crystal, functional, remark, result
ErAu/4H-SiC(0001) stack, r2SCAN with HSE06 band edges, this method failed its lab check; 4f levels left out, n-type Schottky barrier 1.45 eV; p-type Schottky barrier 1.68 eV
R-3m B13C2(01-12) on Pnma CaTiO3(010), r2SCAN+rVV10 with HSE06 band edges, this method failed a lab check: a barrier's change between two metals on one substrate, n-type Schottky barrier 0.18 eV; p-type Schottky barrier 3.75 eV
P6/mmm LaZn5(0001)/Fm-3m ZrO2(111) contact, r2SCAN+rVV10 with HSE06 band edges, this method failed a lab check: a barrier's change between two metals on one substrate, n-type Schottky barrier 0.52 eV; p-type Schottky barrier 4.48 eV
Pt(111)/polar orthorhombic hafnia-structured ZrO2(110) interface, r2SCAN+rVV10 with HSE06 band edges, -, n-type Schottky barrier 2.86 eV